Simulation summary

* near-interfacial O_i defect in an a-HfO₂/a-InGaZnO₄ stack, 1.4 Å into the amorphous InGaZnO4 from interface 1, bonded to 1 O at charge +2, bonded to 1 Ga + 3 Zn at charge -2: DFT-HSE06 (remark: one site in one model; the defect moves or rebonds away from this site) net spin moment, q = -1 1 Bohr magnetons, closest-neighbor bond length of the O atom, to Ga, charge state -1 1.805 Å, IAO charge of the O atom, charge state -1 -1.11 e, Hirshfeld spin moment of the O atom carrying the most spin, charge state -1 0.60 Bohr magnetons
* (101)-oriented α-cristobalite SiO₂ with 4.9 single surface silanol groups per square nanometer, etch step (*O)3SiBr + HF(g) + H2O(g) → (*O)3SiF + HBr(g) + H2O(g) (HF replacing Br, with H2O as the proton's relay), 1.63 nm² cell: HSE06-D3(BJ)//r2SCAN+rVV10 calculated band gap of the thin slab before the reaction step, including surface states 7.19 eV, position of the slab's highest filled level prior to reaction, with the vacuum level set to zero -8.63 eV, vacuum-aligned LUMO level of the starting slab -1.44 eV, calculated thin-slab band gap including surface states after the reaction step and removal of any gaseous product 7.74 eV, top of the slab's occupied states relative to vacuum at the end of the step, with any evolved gas removed -9.14 eV, lowest unoccupied orbital energy ε_LUMO of the slab relative to E_vac (post-step, any volatile product removed) -1.40 eV
* AlF-covered Ru(0001), 1.02 nm² cell: rev-vdW-DF2 (remark: not checked against measurements; at best metastable in rev-vdW-DF2; lies above a mixture of thinner and denser layers in rev-vdW-DF2) average chemisorption or physisorption energy per adsorbate at 12.8 per nm², negative if bound -3.06 eV
* the reaction Al(CH3CH(CH2)CH3)* + H* → Al* + CH3CH(CH3)CH3* on Al-terminated θ-CuAl2(001): r2SCAN+rVV10//rev-vdW-DF2 (remark: this method puts whole depositions too far uphill) reaction energy with each species adsorbed separately -0.44 eV